Computed values

## amorphous HfO2 network, reaction Hf-O + NH3 → Hf-NH2 + H-O of one molecule with one Hf-O bond, one representative bond, d(Hf–O) = 2.25 Å, forming ∠Hf–O–Hf = 106° and 140°, attacked Hf bound to 6 O, leaving O to 3 Hf
r2SCAN+rVV10 results
remark: barely checked against measurements; a learned potential made the glass; other bonds change too; probably about 0.2 eV too low, to judge by coupled cluster on molecules; the search is unsure in glasses with a metal; includes the molecule's move from another atom, where it may react more easily; the attacked bond doesn't fully break
ETS − E(lowest state of the molecule beside the bond): 1.78 eV

## Si-N bond breaking by H2O (NH3-assisted, aqueous, Si3N4 cluster model Si(OH)3-N(SiH3)2), 1 M etchant, 3 more waters treated explicitly, associative channel
r2SCAN-D4/SMD//B3LYP-D4 results
remark: this method missed its lab check
reactant-complex free energy at 25 °C, referenced to the free reactants: -1.5 kJ/mol
G_rel of the Si–O bond-forming, H-transfer transition state TS1 (25 °C, zero at separated reactants): 48.5 kJ/mol
G(adduct intermediate) − G(separated reactants) at 25 °C: 39.8 kJ/mol
Gibbs free energy ΔG at 25 °C of the second transition state, in which the Si–N bond breaks and H is transferred, referenced to infinitely separated reactants: 59.6 kJ/mol
free energy of the product complex with respect to the isolated reactants at 25 °C: -14.1 kJ/mol

## the reaction RuCl4* + AlCl2* → AlCl3* + RuCl3* on Al-terminated RuAl(100)
r2SCAN+rVV10//rev-vdW-DF2 results
remark: the same calculation in rev-vdW-DF2 missed its lab check; the saddle is only one stage's, and another may be higher; DFT didn't follow the whole path
reaction barrier referenced to the separately adsorbed reactants: 0.40 eV

## gas-phase dissociative ionization e⁻ + MoO2(NMe2) → MoO(NMe2) + O⁺ + 2 e⁻
CCSD(T)//ωB97X-D3(BJ) results
remark: not checked against measurements; a large triples correction
0 K thermochemical limit for the reaction: 20.27 eV

## gaseous SbH2(iPr), name: dihydrido(isopropyl)antimony
ωB97M-V//ωB97X-D3(BJ) results
energy of the relaxed cation relative to the cation at the neutral geometry: -0.46 eV

## single Nb atom on free-standing ML 1H-WSe2 with one empty Se column
RPBE on r2SCAN+rVV10 geometries results
remark: not checked against measurements; leaving the opening costs more
ΔE‡ for passage through the sheet, relative to the landing site: 2.37 eV

## gaseous Zn(OSiH3), name: (siloxo)zinc
ωB97M-V//ωB97X-D3(BJ) results
remark: not checked against measurements; the ion is at best metastable
adiabatic ionization energy (AIE): 8.73 eV

## CoSi2(375) surface, fluorite-type, no reconstruction, stepped surface with (111) terraces ending in a full Si-Co-Si layer, edge termination ranked most stable by PBEsol at the midpoint of the chemical potential range, minimum coordination number 5 (on Si), 1 extra Si atom per period with respect to the crystal and its terraces
r2SCAN+rVV10 on rescaled PBEsol geometries results
remark: not checked against measurements
surface formation energy (chemical potentials midway between the pure elements' limits): 2.20 J m-2

## Ag (space group Fm-3m), self-supporting film (orientation (111), thickness 0.71 nm), d = 3 ML, current parallel to [10-1], T = 300 K
PBEsol + non-self-consistent spin-orbit coupling on rescaled r2SCAN geometries results
remark: not checked against measurements
conductance per unit width in the ballistic limit: 8.82 G₀/nm
Sharvin conductance per unit area: 0.974 ×10¹⁵ S/m²
per-area ballistic conductance ratio (G/A)/(G/A)_bulk: 1.05
CRTA conductivity divided by the bulk value at identical τ: 1.00

## amorphous SiO2 with 4.1 OH per 100 Å² of surface, reaction O-H* + Hf(MeCp)2Me(OMe) → O-Hf(MeCp)2(OMe)* + CH4 (Hf(MeCp)2Me(OMe) = methoxo(methyl)bis(methylcyclopentadienyl)hafnium) at a full inhibitor layer of trimethoxy(propyl)silane (bound by Si(nPr)(OMe)3 + H* → SiC5H13O2* + CH4O; 2.8 per nm²), A = 1.45 nm², P = 10 Pa
transition-state theory on r2SCAN+rVV10 results
remark: not checked against measurements; a structure isn't fully relaxed; from a constrained structure, not a true saddle; one patch of a glass that a learned potential made; the final products' energy is unknown; the slab has a lower form; with estimated vibrations
lg(r_net / s⁻¹) per site, competing pathways excluded, T = 150 °C: -44.8
lg(r_net / s⁻¹) per site, competing pathways excluded, T = 250 °C: -37.0
lg(r_net / s⁻¹) per site, competing pathways excluded, T = 350 °C: -31.6

## the reaction CH3C(CH)CHC(CH3)CH2O* → CH3C(C)CHC(CH3)CH2O* + H* on Ru(10-11)
harmonic transition-state theory on rev-vdW-DF2 results
remark: this method missed its lab check on barriers
200 °C forward rate constant, log10(k/s⁻¹): 9.8
300 °C forward rate constant, log10(k/s⁻¹): 10.4
400 °C forward rate constant, log10(k/s⁻¹): 10.8
common logarithm of the rate constant of the back reaction in s⁻¹ per site, at 300 °C and unit coverages: 5.3

## hydrogen-passivated Si0.5Ge0.5(100)-2×1 surface with a single H bonded to every dimer atom, etch step (*Si)GeH3 → *SiH + GeH2(g) (GeH2 leaving; once the site has reacted with 2 H2), Ge site with initial bond lengths Ge–H 1.53, 1.53, 1.54 Å and Ge–Si 2.39 Å, 1.53 and 2.39 Å bonds cleaved, 1.22 nm² cell
r2SCAN+rVV10 results
remark: its k-points omit Γ, so the gap may be too wide; may include the relief of strain in an etched pit; one random arrangement of the alloy
slab HOMO energy vs. vacuum after reaction, with any gas-phase product removed: -5.07 eV
lowest unoccupied eigenvalue of the reacted slab, referenced to the vacuum level, with no gas-phase products present: -3.26 eV